A neutral Tl vacancy (6-fold site) in CaTl2HgF6 in P1 (30-atom cell) was studied in HSE06, where its mean radial displacement of the defect's first coordination shell (positive outward) equals 0.429 Å and its displacement d$_{max}$ of the most displaced host atom equals 0.691 Å.
V$_{\mathrm{Ra}}^{0}$ in RaHN in I4mm (24-atom simulation cell) was studied in r2SCAN, where its mean radial displacement of the defect's first coordination shell (positive outward) equals -0.327 Å and its displacement d$_{max}$ of the most displaced host atom equals 1.110 Å.